Simulation summary

rock-salt ZnO (Fm-3m), (001) surface, 10.8 Å film by DFT-LDA (remark: doubtful: it includes the strain energy of another functional's geometry) -> specific surface energy 1.05 J m-2
Cd2PI (R3m), (11-20) face, 4.3 Å slab by r2SCAN meta-GGA (remark: doubtful: it includes the strain energy of another functional's geometry) -> specific surface energy 0.23 J m-2
AlB2-type NbB2 (P6/mmm), (11-20) face, 10.8 Å slab by DFT (PBEsol) -> specific surface energy 2.96 J m-2
MgCdSe2 (P3m1), (11-20) surface, 6.5 Å film by PET-MAD-S 1.6 (machine-learned potential) -> specific surface energy 0.45 J m-2